Q: What does DFT-r2SCAN give for AgCu₂Ge (space group Pm, no. 6) (-4.5% axial strain in the [010] direction)?
A: The a is 4.749 Å, the unit cell dimension b is 4.046 Å, the length of lattice vector c is 5.942 Å, the density is 8.953 g/cm^3, the nearest-neighbor distance averaged over all atoms is 2.540 Å and the shortest Ge–neighbor distance in the first coordination shell is 2.482 Å.

Q: What does DFT (LDA) give for Ga3AlSb4 (space group R3m)?
A: The a is 4.298 Å, the length of lattice vector c is 42.11 Å, the density is 5.348 g/cm^3 and the nearest-neighbor distance averaged over all atoms is 2.627 Å.

Task: estimate the rVV10 result for Hf3TaSe7Te (space group P3m1).
Answer: a 3.752 Å, length of lattice vector c 25.20 Å, density 7.549 g/cm^3, nearest-neighbor distance averaged over all atoms 2.705 Å, shortest Se–neighbor distance in the first coordination shell 2.670 Å and longest center-to-vertex distance in the Se coordination polyhedron 2.699 Å

Experiment gives BiFeO3 (R3c) a density of 8.4 g/cm³. Experiment gives BiFeO3 (rhombohedral perovskite, R3c) a = 5.574, c = 13.856 Å (powder, calcined at 840 C, multiphase sample, XRD Rietveld).
Q: What does DFT-PBEsol give for BiFeO₃ (space group R3c, no. 161) (spin polarization neglected)?
A: The a is 5.402 Å, the length of lattice vector c is 12.85 Å, the density is 9.595 g/cm^3 and the nearest-neighbor distance averaged over all atoms is 2.005 Å.